DFT results

At the harmonic transition-state theory on optB88-vdW//rev-vdW-DF2 level, the reaction MoO2Cl2* → MoO2Cl* + Cl* on Si-terminated tetragonal MoSi2(112) precovered with 4.8 Cl per nm² (1.24 nm² cell) (remark: the same calculation in rev-vdW-DF2 missed its lab check on clean surfaces' barriers; the surface itself rearranges; the layer rearranges into a higher form than its reference, and a lower one may exist; may be too fast, as any rise to the separated fragments isn't counted) shows a log10 of the forward rate coefficient in s⁻¹ at 200 °C of 9.8, a log10 of the forward rate coefficient in s⁻¹ at 300 °C of 10.3, a log10 of the forward rate coefficient in s⁻¹ at 400 °C of 10.7 and a log10 of the reactive sticking probability at 300 °C, assuming no blocking by the layer of 0.0. According to harmonic transition-state theory on RPBE//rev-vdW-DF2, H–N bond scission in adsorbed NH to give adatoms on Mo(110) precovered with NH at 12.5 nm⁻² (in-plane cell area 1.12 nm²) (remark: the layer rearranges into a higher form than its reference, and a lower one may exist) has a log10 of the forward rate coefficient in s⁻¹ at 200 °C of -0.1, a log10 of the forward rate coefficient in s⁻¹ at 300 °C of 2.2 and a log10 of the forward rate coefficient in s⁻¹ at 400 °C of 3.9. According to harmonic transition-state theory on rev-vdW-DF2, the reaction C2H5* → C2H4* + H* on Rh(211) (remark: this method missed its lab check on barriers) has a log10 of the forward rate coefficient in s⁻¹ at 200 °C of 11.9, a log10 of the forward rate coefficient in s⁻¹ at 300 °C of 12.1, a log10 of the forward rate coefficient in s⁻¹ at 400 °C of 12.2 and a log10 of the reverse reaction rate per site in s⁻¹ at unit coverages and 300 °C of 7.8. At the harmonic transition-state theory on rev-vdW-DF2 level, Al(CH3)2* + RuOF4* → Al(CH3)2F* + RuOF3* on Ru(0001) (remark: this method missed its lab check on barriers; no saddle, as the path falls straight to the products; a reactant or product has no intact minimum; further bonds break past the saddle) shows a log10 of the forward rate constant in s⁻¹ at 200 °C, per site at unit coverages of 13.0, a log10 of the forward rate constant in s⁻¹ at 300 °C, per site at unit coverages of 13.1 and a log10 of the forward rate constant in s⁻¹ at 400 °C, per site at unit coverages of 13.1. According to harmonic transition-state theory on RPBE//rev-vdW-DF2, OH_ads → H_ads + O_ads on CoAl(110), Al/Co-terminated has a log10 of the forward rate coefficient in s⁻¹ at 200 °C of 5.9, a log10 of the forward rate coefficient in s⁻¹ at 300 °C of 7.2, a log10 of the forward rate coefficient in s⁻¹ at 400 °C of 8.1 and a log10 of the reverse reaction rate per site in s⁻¹ at unit coverages and 300 °C of 0.8. According to harmonic transition-state theory on optB88-vdW//rev-vdW-DF2, the surface reaction IrF6(ads) + H(ads) → IrF5(ads) + HF(ads) on Ir(211) (remark: the same calculation in rev-vdW-DF2 missed its lab check on barriers; only an estimate, as no saddle converged) has a log10 of the forward rate constant in s⁻¹ at 200 °C, per site at unit coverages of 3.8, a log10 of the forward rate constant in s⁻¹ at 300 °C, per site at unit coverages of 5.7, a log10 of the forward rate constant in s⁻¹ at 400 °C, per site at unit coverages of 7.1 and a log10 of the reverse reaction rate per site in s⁻¹ at unit coverages and 300 °C of -1.2. According to harmonic transition-state theory on r²SCAN+rVV10//rev-vdW-DF2, CH2CCHCH* dissociation to CH2CCHC* + H* on Si-terminated PtSi(011) (cell axes ordered b < a < c) (remark: the same calculation in rev-vdW-DF2 missed its lab check on barriers) has a log10 of the forward rate coefficient in s⁻¹ at 200 °C of -11.3, a log10 of the forward rate coefficient in s⁻¹ at 300 °C of -7.0, a log10 of the forward rate coefficient in s⁻¹ at 400 °C of -4.0 and a log10 of the reverse reaction rate per site in s⁻¹ at unit coverages and 300 °C of 1.8. According to harmonic transition-state theory on rev-vdW-DF2, the reaction Si3H8* → SiH3SiHSiH3* + H* on Ru/Si-terminated CsCl-type RuSi(110) precovered with 1.2 dmbd per nm² (1.7 nm² cell, dmbd: 2,3-dimethylbutadiene) (remark: this method missed its lab check on clean surfaces' barriers; an adsorbate has partly split; it may split as it lands; the surface itself rearranges) has a log10 of the forward rate coefficient in s⁻¹ at 200 °C of 4.7, a log10 of the forward rate coefficient in s⁻¹ at 300 °C of 6.0 and a log10 of the forward rate coefficient in s⁻¹ at 400 °C of 7.0. At the harmonic transition-state theory on rev-vdW-DF2 level, the reaction SiOCH(CH2N(CH3)2)(CH3)* → dmap* + Si* on Ni-terminated δ-Ni2Si(100) (axes b < a < c) (dmap: 1-dimethylamino-2-propoxide) (remark: this method missed its lab check on barriers; the saddle has no imaginary mode on a rigid slab) shows a log10 of the forward rate coefficient in s⁻¹ at 200 °C of 2.4, a log10 of the forward rate coefficient in s⁻¹ at 300 °C of 4.2 and a log10 of the forward rate coefficient in s⁻¹ at 400 °C of 5.5. At the harmonic transition-state theory on optB88-vdW//rev-vdW-DF2 level, CCN(ads) → C2(ads) + N(ads) on NiSi(111) with mixed Ni/Si termination (remark: the same calculation in rev-vdW-DF2 missed its lab check on barriers) shows a log10 of the forward rate coefficient in s⁻¹ at 200 °C of -2.9, a log10 of the forward rate coefficient in s⁻¹ at 300 °C of 0.0, a log10 of the forward rate coefficient in s⁻¹ at 400 °C of 2.0 and a log10 of the reverse reaction rate per site in s⁻¹ at unit coverages and 300 °C of 1.7. At the harmonic transition-state theory on rev-vdW-DF2 level, the surface reaction CH2CHC(O)CHCHCHC(ads) + O(ads) → CH2CHC(O)CHCCHC(ads) + OH(ads) on Ni(111) (remark: this method missed its lab check on barriers; close to its periodic image, so may depend on the cell's size) shows a log10 of the forward rate constant in s⁻¹ at 200 °C, per site at unit coverages of -1.0, a log10 of the forward rate constant in s⁻¹ at 300 °C, per site at unit coverages of 1.5 and a log10 of the forward rate constant in s⁻¹ at 400 °C, per site at unit coverages of 3.3. At the harmonic transition-state theory on rev-vdW-DF2 level, the reaction Co(iPr-amd)2* → Co(CH3CH(CH3)NC(CH3)NC(CH3)CH3)(iPr-amd)* + H* on Co/Si-terminated CoSi(100) (iPr-amd: N,N'-diisopropylacetamidinate) (remark: this method missed its lab check on barriers; close to its periodic image, so may depend on the cell's size) shows a log10 of the forward rate coefficient in s⁻¹ at 200 °C of 6.0, a log10 of the forward rate coefficient in s⁻¹ at 300 °C of 7.2 and a log10 of the forward rate coefficient in s⁻¹ at 400 °C of 8.1. According to harmonic transition-state theory on rev-vdW-DF2, the surface reaction Ta(HF)NF2* → TaNF2* + HF* on the N termination of ε-phase TaN(10-11) (remark: this method missed its lab check on barriers; freeing the products takes more than this barrier; a reactant or product has no intact minimum; further bonds break past the saddle) has a log10 of the forward rate coefficient in s⁻¹ at 200 °C of 11.9, a log10 of the forward rate coefficient in s⁻¹ at 300 °C of 12.1 and a log10 of the forward rate coefficient in s⁻¹ at 400 °C of 12.2. At the harmonic transition-state theory on optB88-vdW//rev-vdW-DF2 level, the reaction Al(CH3CH(CH2)CH3)3Br* → Al(CH3CH(CH2)CH3)3* + Br* on Al/Sc-terminated Al3Sc(111) (remark: the same calculation in rev-vdW-DF2 missed its lab check on barriers; only an estimate, as no saddle converged) shows a log10 of the forward rate coefficient in s⁻¹ at 200 °C of 8.8, a log10 of the forward rate coefficient in s⁻¹ at 300 °C of 9.5, a log10 of the forward rate coefficient in s⁻¹ at 400 °C of 10.0 and a log10 of the reverse reaction rate per site in s⁻¹ at unit coverages and 300 °C of 6.9. According to harmonic transition-state theory on optB88-vdW//rev-vdW-DF2, the reaction Si2* → 2 Si* on Si-terminated tetragonal WSi2(112) (remark: the same calculation in rev-vdW-DF2 missed its lab check on barriers; the surface itself rearranges; the saddle has no imaginary mode on a rigid slab) has a log10 of the forward rate coefficient in s⁻¹ at 200 °C of 9.7, a log10 of the forward rate coefficient in s⁻¹ at 300 °C of 10.3 and a log10 of the forward rate coefficient in s⁻¹ at 400 °C of 10.7. At the harmonic transition-state theory on r²SCAN+rVV10//rev-vdW-DF2 level, the surface reaction HCl* + O* → OH* + Cl* on the Al/Rh-terminated RhAl(110) surface (remark: the same calculation in rev-vdW-DF2 missed its lab check on barriers; no saddle, as the path falls straight to the products) shows a log10 of the forward rate constant in s⁻¹ at 200 °C, per site at unit coverages of 12.9, a log10 of the forward rate constant in s⁻¹ at 300 °C, per site at unit coverages of 12.6, a log10 of the forward rate constant in s⁻¹ at 400 °C, per site at unit coverages of 12.5 and a log10 of the reverse reaction rate per site in s⁻¹ at unit coverages and 300 °C of 3.2.